gas-phase dissociative electron attachment e⁻ + GeMe3(NiPr2) → GeMe2(NiPr2)⁻ + CH3 / r2SCAN-D4//ωB97X-D3(BJ) (remark: not checked against measurements) / thermochemical onset at 0 K: 1.67 eV
otherwise clean GaN(11-20), reaction H2O(g) + C2H5* → OH* + C2H6(g) (exchange with a surface group; the molecule's H atom bonds to the surface group's C atom, and the rest of the molecule stays on the surface) at a surface Ga atom, a neighbouring N bears H, 1.14 nm² cell / transition-state theory on rev-vdW-DF2//r2SCAN+rVV10 (remark: not checked against measurements) / log10(rate/s⁻¹) per free site from the gas at 1 Torr, 700 °C: 2.8 / log10(rate/s⁻¹) per free site from the gas at 1 Torr, 900 °C: 2.7 / log10(rate/s⁻¹) per free site from the gas at 1 Torr, 1100 °C: 2.7 / lg(k/s⁻¹), adsorbed state → TS, at 700 °C: 7.0 / lg(k/s⁻¹), adsorbed state → TS, at 900 °C: 8.0 / lg(k/s⁻¹), adsorbed state → TS, at 1100 °C: 8.8
orthorhombic zirconium silicide ZrSi2 (Cmcm, No. 63), migration of the carbon interstitial / PBEsol on rescaled r2SCAN geometries (remark: not checked against measurements; the barrier for three-dimensional diffusion is at rougher settings; one hop wasn't confirmed by a DFT saddle, so a barrier may be higher) / classical energy barrier to three-dimensional migration (no ZPE): 1.53 eV / activation energy for three-dimensional migration including r2SCAN zero-point energy: 1.48 eV
reaction Cu(P(CH3)3)(acac)* → Cu(P(CH3)3)* + acac* on Al-terminated θ-CuAl2(001) precovered with 16.4 H per nm², 1.83 nm² cell, acac: acetylacetonate / RPBE//rev-vdW-DF2 (remark: the surface itself rearranges; the layer rearranges into a higher form than its reference, and a lower one may exist; may include a further rebuilding of the surface; further bonds break past the saddle) / transition-state energy relative to the gas-phase reactant: 0.78 eV
reaction of Hf(NH2)2F2 with NH3 to form Hf(NH2)3F and HF in the gas phase / collision-limit rate theory on PBE0-D3(BJ)//ωB97X-D3(BJ) (remark: the same calculation in ωB97M-V missed its lab check on rates; no saddle was found, and the real rate may be far lower) / log10 of an upper limit on the rate constant (cm³ molecule⁻¹ s⁻¹) at 100 °C in the high-pressure limit: -25.4 / log10 of an upper limit on the rate constant (cm³ molecule⁻¹ s⁻¹) at 200 °C in the high-pressure limit: -22.0 / log10 of an upper limit on the rate constant (cm³ molecule⁻¹ s⁻¹) at 300 °C in the high-pressure limit: -19.7 / log10 of an upper limit on the rate constant (cm³ molecule⁻¹ s⁻¹) at 400 °C in the high-pressure limit: -18.1
tetragonal titanium aluminum nitride TiAlN2 (I41/amd, No. 141), bromine interstitial, Br replaces N and the displaced N goes off-lattice (lowest-energy site), neighbours 3 Al/3 Ti/8 N / DFT (r2SCAN) / nearest Br–Al separation: 2.31 angstrom / nearest Br–Ti separation: 2.36 angstrom / nearest Br–N separation: 2.82 angstrom / distance from Br to the nearest ideal N lattice site (vacant): 0.09 angstrom
amorphous Ga-Zn oxide (Ga:Zn = 1:2), Zn atom (bonded to 4 O; 2.43 Å from the defect) at interstitial H (charge -1; as a hydroxyl; nearest metals Zn at 2.2 Å, Zn at 2.4 Å, Zn at 2.4 Å, Zn at 2.5 Å and Zn at 2.6 Å) / HSE06 on r2SCAN geometries (remark: such values missed their lab check; a learned potential made the glass; metals trap two of the electrons, and in HSE06 such forms are almost never as stable as charge +1; includes a lasting rearrangement of the glass; the sign means little, as η is near 1) / ⁶⁷Zn quadrupole coupling constant (C_Q): -25.1 MHz
gaseous Co(NH2), name: amidocobalt / G0W0@ωB97X-D3(BJ)//ωB97X-D3(BJ) (remark: not checked against measurements; spin-contaminated) / binding energy of occupied level 1 counted down from the HOMO, degenerate levels counted once: 7.1 eV / binding energy of occupied level 2 counted down from the HOMO, degenerate levels counted once: 8.1 eV / binding energy of occupied level 3 counted down from the HOMO, degenerate levels counted once: 8.3 eV / binding energy of occupied level 4 counted down from the HOMO, degenerate levels counted once: 8.5 eV / binding energy of occupied level 5 counted down from the HOMO, degenerate levels counted once: 8.9 eV / binding energy of occupied level 6 counted down from the HOMO, degenerate levels counted once: 9.1 eV